Simulation summary

r²SCAN+D3(BJ) run on monoclinic W3MoSe5STe2 (Pm) finished: average distance from S to its 3 nearest neighbors = 2.417 Å, average distance from Se to its 3 nearest neighbors = 2.536 Å
PBE+D3(BJ) run on monoclinic Bi2S2Se (P2/m) finished: average distance from S to its 3 nearest neighbors = 2.848 Å
PBEsol run on triclinic Au6CdZrSeS5 (P1) finished: average distance from S to its 3 nearest neighbors = 2.433 Å
rVV10 run on Sn2Ge6TeSSe6 (Cm) finished: average distance from S to its 3 nearest neighbors = 2.504 Å, average distance from Te to its 3 nearest neighbors = 2.828 Å
PBE+D3(BJ) run on monoclinic W3MoSe4S4 (Pm) finished: average distance from S to its 3 nearest neighbors = 2.408 Å
r²SCAN+D3(BJ) run on HfSnS4 (P2/m) finished: average distance from S to its 3 nearest neighbors = 2.559 Å
PBE+D3(BJ) run on monoclinic ordered Ga2S1.5Te1.5 (Cm) finished: average distance from S to its 3 nearest neighbors = 2.504 Å
PBEsol run on TiSO (Cmmm) finished: average distance from S to its 3 nearest neighbors = 2.383 Å
PBEsol run on Sb4Se3SI4 (Pm) finished: average distance from S to its 3 nearest neighbors = 2.629 Å, average distance from Se to its 3 nearest neighbors = 2.745 Å
rev-vdW-DF2 run on monoclinic SnGe7Se5S3 (Pm) finished: average distance from S to its 3 nearest neighbors = 2.523 Å
PBE+D3(BJ) run on monoclinic ordered WSe0.5S1.5 (Cm) finished: average distance from S to its 3 nearest neighbors = 2.409 Å, average distance from Se to its 3 nearest neighbors = 2.534 Å
r²SCAN run on monoclinic Bi4Se3SI4 (Pm) finished: average distance from S to its 3 nearest neighbors = 2.716 Å, average distance from Se to its 3 nearest neighbors = 2.822 Å
r²SCAN+rVV10 run on monoclinic WMo3TeS4Se3 (Pm) finished: average distance from S to its 3 nearest neighbors = 2.408 Å, average distance from Te to its 3 nearest neighbors = 2.706 Å
PBEsol run on monoclinic KYSO (P2/m) finished: average distance from S to its 3 nearest neighbors = 2.706 Å, average distance from O to its 3 nearest neighbors = 2.327 Å